[HSE] Ta3VC2P2 in #164: V/N = 12.7 Å³ per atom